DFT results

We ran HSE06 on an ordinary Si-Si bond near the interface between SiO<sub>2</sub> and Si(001) (model 3) (Si side of interface 1, 1.6 Å in, 1×O + 3×Si bonding) (remark: one site in one model; this method missed its lab check) and found that its isotropic hyperfine coupling constant A<sub>iso</sub> of the 29Si nucleus with the most spin density, charge state +1 is -271.7 MHz.